Simulation summary

compound & space group & functional & energy of formation [eV/atom] \\
\hline
calcium magnesium manganese oxide (CaMg3Mn4O12) & Im-3, no. 204 & r2SCAN+U & -2.36 \\